Q: What does PBEsol (partly with r2SCAN force constants) + T-matrix and Boltzmann transport give for the P(N) defect in beta-Si₃N₄ (N site (Wyckoff 6h), charge state -2, off-centre P, phonon scattering by free carriers excluded, 1×10²⁰ defects cm⁻³, averaged over directions) (remark: the same calculation in r2SCAN missed its lab check on dopants that give free carriers; this method makes the pure crystal's conductivity far too high)?
A: The κ_lat at 300 K with the defects modeled as pure mass disorder is 135 W/m·K.

Task: estimate the r2SCAN + T-matrix and Boltzmann transport result for the Ag(Si) defect in 4H-SiC in No. 186 (4H, Si(h) site, charge state -1, 2 unpaired electrons, free-carrier scattering neglected, defect concentration 1×10²⁰ cm⁻³, directionally averaged) (remark: this method missed its lab check on dopants that give free carriers; the defect's scattering is probably a little low; leaves out scattering by the defect's spin or reorientation; may not be converged in the phonon mesh; rough, as its electronic state depends on the k-points; the force constants are rough; sensitive to a small gap between the defect's levels).
Answer: lattice thermal conductivity (T = 300 K, boundary mean free path Λb = 20 nm) 21.8 W/m·K, lattice thermal conductivity (T = 300 K, boundary mean free path Λb = 100 nm) 39.6 W/m·K and lattice thermal conductivity (T = 300 K, boundary mean free path Λb = 1000 nm) 56.2 W/m·K

Q: What does PBEsol (partly with r2SCAN force constants) + T-matrix and Boltzmann transport give for interstitial Al in beta-Ga2O3 in C2/m (charge +3, no free-carrier scattering, averaged over directions) (remark: the same calculation in r2SCAN missed its lab check on dopants that give free carriers; the defect's scattering is probably a little low)?
A: The κph (T = 300 K, n_def = 1 × 10¹⁷ cm⁻³) is 17.0 W/m·K, the κ_lat(300 K) at a defect concentration of 1×10¹⁸ cm⁻³ is 16.8 W/m·K, the κph (T = 300 K, n_def = 1 × 10¹⁹ cm⁻³) is 15.9 W/m·K, the kph (300 K, defect conc. 1e20 cm⁻³) is 11.4 W/m·K and the κL at 300 K with 1 × 10²¹ defects/cm³ is 5.69 W/m·K.

Task: estimate the HSE06 (partly with r2SCAN force constants) + T-matrix and Boltzmann transport result for interstitial Fe in rutile SnO2 in P42/mnm (charge +2, 4 unpaired electrons, no free-carrier scattering, 1e20 defects/cm³, averaged over directions) (remark: the same calculation in r2SCAN missed its lab check on dopants that give free carriers; the defect's scattering is probably a little low; leaves out scattering by the defect's spin or reorientation).
Answer: LTC at 300 K with the defect modelled as massless and altering only the interatomic force constants 32.4 W/m·K

Task: estimate the PBEsol (partly with r2SCAN force constants) + T-matrix and Boltzmann transport result for the B(In) defect in c-In₂O₃ (In site with C2 symmetry, +2 charge state, B off-center, free-carrier scattering neglected) (remark: the same calculation in r2SCAN missed its lab check on dopants that give free carriers; the defect's scattering is probably a little low; rough, as it's largely extrapolated to long waves).
Answer: κL at 300 K with 1 × 10²¹ defects/cm³ 4.79 W/m·K

Q: What does r2SCAN + T-matrix and Boltzmann transport give for the Ta(In) defect in InN (q = +2, defect density 1×10²⁰ cm⁻³, without phonon-carrier scattering, orientational average) (remark: this method missed its lab check on dopants that give free carriers; the defect's scattering is probably a little low)?
A: The lattice thermal conductivity (T = 300 K, boundary mean free path Λb = 20 nm) is 10.4 W/m·K, the lattice thermal conductivity (T = 300 K, boundary mean free path Λb = 100 nm) is 24.3 W/m·K and the lattice thermal conductivity (T = 300 K, boundary mean free path Λb = 1000 nm) is 46.3 W/m·K.

Q: What does r2SCAN + T-matrix and Boltzmann transport give for the Ce(Al) defect in AlN (neutral spin-1/2 defects at 1×10²⁰ cm⁻³, direction-averaged) (remark: this method missed its lab check; leaves out scattering by the defect's spin or reorientation)?
A: The κ_lat at 300 K with the defects modeled as pure mass disorder is 132 W/m·K and the κL (300 K, defect IFC perturbation only) is 156 W/m·K.

Task: estimate the r2SCAN + T-matrix and Boltzmann transport result for Ru on Zn's site in wurtzite ZnO in P63mc (charge +2, no free-carrier scattering, 1e20 defects/cm³, averaged over directions) (remark: this method missed its lab check on dopants that give free carriers; the defect's scattering is probably a little low).
Answer: lattice thermal conductivity (T = 300 K, boundary mean free path Λb = 20 nm) 8.67 W/m·K, lattice thermal conductivity (T = 300 K, boundary mean free path Λb = 100 nm) 14.8 W/m·K and lattice thermal conductivity (T = 300 K, boundary mean free path Λb = 1000 nm) 21.4 W/m·K

Task: estimate the r2SCAN + T-matrix and Boltzmann transport result for the Sb(Mg) defect in MgO (q = -1, n_def = 1 × 10²⁰ cm⁻³, no scattering by free carriers) (remark: this method missed its lab check on dopants that give free carriers; the defect's scattering is probably a little low; may not be converged in the phonon mesh).
Answer: κL (300 K, defect IFC perturbation only) 25.3 W/m·K

Q: What does HSE06 (partly with r2SCAN force constants) + T-matrix and Boltzmann transport give for the Pᵢ defect in Ge (q = -1, n_def = 1 × 10²⁰ cm⁻³, no scattering by free carriers) (remark: the same calculation in r2SCAN missed its lab check on dopants that give free carriers; rough, as its electronic state depends on the k-points; rough, as an atom is too loosely held to be harmonic)?
A: The LTC at 300 K with the defect modelled as massless and altering only the interatomic force constants is 39.9 W/m·K.

Task: estimate the PBEsol (partly with r2SCAN force constants) + T-matrix and Boltzmann transport result for the Ptᵢ defect in zincblende Ge₀.₅Si₀.₅ in No. 216 (ordered cell, neutral defect) (remark: the same calculation in r2SCAN missed its lab check; may not be converged in the phonon mesh; rough, as it's largely extrapolated to long waves; from a small supercell, whose images affect the defect strongly; the real, disordered material conducts heat much less well; rough, as an atom is too loosely held to be harmonic).
Answer: κL at 300 K with 1 × 10²¹ defects/cm³ 8.26 W/m·K

Task: estimate the r2SCAN + T-matrix and Boltzmann transport result for the Co(Zn) defect in rhombohedral ZnInGaO₄ in No. 160 (chemically ordered model, uncharged defects at 1E20/cm³, 3 unpaired e⁻ per defect) (remark: this method missed its lab check; leaves out scattering by the defect's spin or reorientation; the real, disordered material conducts heat much less well).
Answer: lattice thermal conductivity perpendicular to the c axis at 300 K 27.1 W/m·K and lattice thermal conductivity along the c axis at 300 K 17.2 W/m·K

Task: estimate the HSE06 (partly with r2SCAN force constants) + T-matrix and Boltzmann transport result for the Asᵢ defect in GaP (q = -1, n_def = 1 × 10²⁰ cm⁻³, no scattering by free carriers) (remark: the same calculation in r2SCAN missed its lab check on dopants that give free carriers; the defect's scattering is probably a little low; from a small supercell, whose images affect the defect strongly).
Answer: LTC at 300 K with the defect modelled as massless and altering only the interatomic force constants 26.8 W/m·K

Q: What does PBEsol (partly with r2SCAN force constants) + T-matrix and Boltzmann transport give for the W(C) defect in diamond (C) (1E20 defects/cm3 of charge +2, W relaxes away from the ideal site, phonon scattering by carriers not included) (remark: the same calculation in r2SCAN missed its lab check on dopants that give free carriers; from a small supercell, whose images affect the defect strongly)?
A: The lattice thermal conductivity (T = 300 K, boundary mean free path Λb = 20 nm) is 57.5 W/m·K, the lattice thermal conductivity (T = 300 K, boundary mean free path Λb = 100 nm) is 133 W/m·K and the lattice thermal conductivity (T = 300 K, boundary mean free path Λb = 1000 nm) is 211 W/m·K.